Within r2SCAN meta-GGA, AgCaSr (Pnma, No. 62) is found to have an average volume per atom of 34.0 Å³/atom. Zn4PdCa (F-43m, No. 216) was studied in r2SCAN meta-GGA, where its average volume per atom equals 15.8 Å³/atom. Within r2SCAN+U, PuSrBr6 (R-3, No. 148) is found to have an average volume per atom of 36.4 Å³/atom. Within r2SCAN meta-GGA, Rh2CrSn (I4/mmm) is found to have an average volume per atom of 15.1 Å³/atom. Within r2SCAN meta-GGA, Mn5Mo2SiB2 (P4/mbm, No. 127) is found to have an average volume per atom of 11.3 Å³/atom. Ag3MnSc4 (P4/mmm, No. 123) was studied in r2SCAN meta-GGA, where its average volume per atom equals 19.8 Å³/atom. CuSe6F2 (P-1, No. 2) was studied in r2SCAN+rVV10, where its average volume per atom equals 22.1 Å³/atom. Y2ScAuC (P4/mmm) was studied in r2SCAN meta-GGA, where its average volume per atom equals 21.1 Å³/atom. Within r2SCAN meta-GGA, Cu6AlSi (Pmm2) is found to have an average volume per atom of 11.8 Å³/atom. Within r2SCAN meta-GGA, Zn2Ti3Hf (P4mm, No. 99) is found to have an average volume per atom of 16.9 Å³/atom. PtCuBa2O6 (P-3m1, No. 164) was studied in r2SCAN+U, where its average volume per atom equals 14.4 Å³/atom. Within r2SCAN+rVV10, SnAgSeS (P4mm, No. 99) is found to have an average volume per atom of 22.9 Å³/atom.